Calculated properties

Compound, Space group, Functional, Result
In3AlGa2P6, "P31m, no. 157", PET-OMat-S (machine-learned potential), shear modulus (Hill average) 37.57 GPa; Young's modulus (Hill average) 94.89 GPa; elastic constant C11 118.1 GPa; elastic constant C12 46.05 GPa; elastic constant C13 31.51 GPa; elastic constant C33 146.3 GPa
Mo3CrN4, "P2/m, no. 10", SevenNet-0 (machine-learned potential), bulk modulus 345 GPa